Q: What does PBEsol give for Ag4Zn2Ge (Cmmm)?
A: The average volume per atom is 16.8 Å^3/atom.